Computed values

PBEsol run on TiSnSSe3, nanosheet finished: density of states within about 0.4 eV of the Fermi level = 0.257 states/eV per atom